According to rev-vdW-DF2, Al/Ru-terminated RuAl(110) with adsorbed CH2CHCHCO (remark: this method missed its lab check on binding energies) has a Gibbs free energy change on adsorption (harmonic) at 200 °C and 10 Pa of -1.34 eV, a Gibbs free energy change on adsorption (harmonic) at 300 °C and 10 Pa of -1.03 eV and a Gibbs free energy change on adsorption (harmonic) at 400 °C and 10 Pa of -0.72 eV.